First-principles data

cuprite (dicopper oxide), As at the Cu position by DFT-r2SCAN (remark: this charge state isn't settled) -> minimum As–O interatomic distance in charge state +2 2.03 angstrom, arsenic displacement from the lattice site in the +2 charge state 0.03 angstrom
tetragonal perovskite lead titanium oxide, As at the O position, on the 1b site with 1 Ti neighbours at a mean 1.76 Å by DFT-r2SCAN -> minimum As–O interatomic distance in charge state +5 1.76 angstrom, arsenic displacement from the lattice site in the +5 charge state 1.87 angstrom, minimum As–O interatomic distance in charge state +3 1.83 angstrom, arsenic displacement from the lattice site in the +3 charge state 1.15 angstrom, minimum As–Ti interatomic distance in charge state +1 2.45 angstrom, arsenic displacement from the lattice site in the +1 charge state 0.01 angstrom
ordered Hf$_{0.5}$Zr$_{0.5}$O$_2$ (Cmmm), As at the Zr position by DFT-r2SCAN -> minimum As–O interatomic distance in charge state +1 1.88 angstrom, arsenic displacement from the lattice site in the +1 charge state 0.01 angstrom
tungstic oxide (P2$_1$/c), interstitial As by DD-RSH-CAM -> minimum As–O interatomic distance in charge state +3 1.81 angstrom
IGZO (R3m), interstitial As by DFT-HSE06 (remark: the guest may have taken a host atom's site; this charge state isn't settled) -> minimum As–O interatomic distance in charge state +5 1.69 angstrom
quartz-type germanium oxide, As at the O position by DFT-HSE06 -> minimum As–O interatomic distance in charge state +1 1.81 angstrom, arsenic displacement from the lattice site in the +1 charge state 1.05 angstrom, minimum As–Ge interatomic distance in charge state 0 2.31 angstrom, arsenic displacement from the lattice site in the 0 charge state 0.85 angstrom, minimum As–Ge interatomic distance in charge state -1 2.28 angstrom, arsenic displacement from the lattice site in the -1 charge state 0.94 angstrom
rutile titanium(IV) oxide (P4$_2$/mnm), interstitial As by DFT-r2SCAN -> minimum As–O interatomic distance in charge state +5 1.75 angstrom, minimum As–O interatomic distance in charge state +3 1.77 angstrom, minimum As–O interatomic distance in charge state +1 1.80 angstrom, minimum As–O interatomic distance in charge state 0 1.81 angstrom
tetragonal BaTiO3 (P4mm), As on O's site, on the 1b site with 2 Ti neighbours at a mean 2.05 Å by DD-RSH-CAM (remark: the perfect host is probably unstable at 0 K) -> minimum As–O interatomic distance in charge state +5 1.72 angstrom, arsenic displacement from the lattice site in the +5 charge state 0.69 angstrom, minimum As–O interatomic distance in charge state +3 1.79 angstrom, arsenic displacement from the lattice site in the +3 charge state 1.02 angstrom, minimum As–O interatomic distance in charge state +1 1.89 angstrom, arsenic displacement from the lattice site in the +1 charge state 0.13 angstrom
monoclinic hafnium dioxide (P2$_1$/c), As at the Hf position by DFT-r2SCAN -> minimum As–O interatomic distance in charge state +1 1.82 angstrom, arsenic displacement from the lattice site in the +1 charge state 0.26 angstrom, minimum As–O interatomic distance in charge state -1 1.82 angstrom, arsenic displacement from the lattice site in the -1 charge state 0.39 angstrom
α-gallia (R$\bar{3}$c), interstitial As by DD-RSH-CAM (remark: the guest may have taken a host atom's site) -> minimum As–O interatomic distance in charge state +5 1.77 angstrom
wurtzite beryllium monoxide, As at the Be position by DFT-HSE06 -> minimum As–O interatomic distance in charge state -1 1.98 angstrom, arsenic displacement from the lattice site in the -1 charge state 0.39 angstrom, minimum As–O interatomic distance in charge state -3 1.96 angstrom, arsenic displacement from the lattice site in the -3 charge state 0.77 angstrom, minimum As–Be interatomic distance in charge state -5 2.16 angstrom, arsenic displacement from the lattice site in the -5 charge state 0.35 angstrom
rhombohedral yttrium oxide fluoride, As at the F position by DFT-r2SCAN -> minimum As–O interatomic distance in charge state 0 1.96 angstrom, arsenic displacement from the lattice site in the 0 charge state 0.76 angstrom, minimum As–Y interatomic distance in charge state -1 2.60 angstrom, arsenic displacement from the lattice site in the -1 charge state 0.16 angstrom, minimum As–Y interatomic distance in charge state -2 2.54 angstrom, arsenic displacement from the lattice site in the -2 charge state 0.23 angstrom
ferroelectric LiTaO3 (R3c), As on Ta's site by DD-RSH-CAM (remark: this charge state isn't settled) -> minimum As–O interatomic distance in charge state +2 1.75 angstrom, arsenic displacement from the lattice site in the +2 charge state 0.31 angstrom